hybrid DFT (HSE06) run on H_i near the SiO2/GaN interface, both polar faces of GaN, 1.5 Å into the amorphous SiO2 from interface 1, the Ga face, (0001), of GaN against SiO2, bonded to 1 O at charge +1, bonded to 1 Ga at charge -1 (remark: one site in one model; a metastable level; the H stays a proton, with its electrons on the stack's own atoms; this method missed its lab check) finished: trap energy E_T − E_v in GaN band-edge reference, vertical transition 0 → +1 = 1.72 eV, E(q = +1, geometry of q = 0) − E(q = +1, relaxed geometry) = 1.26 eV, ΔQ between the relaxed geometries of charge states +1 and 0 = 4.3 amu^½ Å
DFT (r2SCAN) run on amorphous In-Ga-Zn oxide (In:Ga:Zn = 3:1:2), Ga atom (neighbours O at 1.83, 1.87, 2.00 and 2.11 Å; H at 1.71 Å; nearest metal In at 2.87 Å; 1.71 Å from the defect) at an O vacancy holding one H (charge +1; as H on metal; the missing O was bonded to 3 In and 1 Ga; nearest metals Ga at 1.9 Å, In at 2.2 Å, In at 2.3 Å, In at 2.7 Å and Zn at 3.0 Å) (remark: not checked against measurements; a learned potential made the glass; without the cell's charged background, about 0.2 eV higher per unit of positive charge; with the core hole its sign may differ) finished: Ga 1s XPS binding energy shift (initial-state approximation) referenced to the mean of all Ga sites in the defect-free film = 0.23 eV, initial-state ΔBE(Ga 1s) vs. the same atom without the defect = 0.26 eV
DFT (r2SCAN) run on Sn-doped Σ9 (221)[1-10] symmetric tilt grain boundary of fcc Rh, solute coverage of one atom per 0.87 nm² (remark: only its sign was checked against measurements; the host has moments that may be an artifact) finished: Rice-Wang embrittlement energy per solute atom, signed negative for embrittlers and positive for cohesion enhancers, solute at its lowest-energy site on either fracture surface = -1.46 eV, work of separation with solute minus that without, per area (solute at the most stable site of either fracture surface) = -0.27 J/m2
r2SCAN+rVV10 run on isolated C adatom on Nb(110) (remark: this method missed its lab check on barriers; the adatom is metastable, as it's lower once it enters or rearranges the surface; it may sink or react before it hops) finished: lowest hopping diffusion barrier = 1.748 eV